First-principles data

Task: estimate the LAK result for NbFeSb [F-43m].
Answer: Nb spin magnetic moment m_s 0.00 μB and Fe spin magnetic moment m_s 0.00 μB

Q: What does revPBE give for C14 Laves phase Fe2Nb?
A: The Nb spin magnetic moment m_s is 0.14 μB and the Fe spin magnetic moment m_s is 1.77 μB.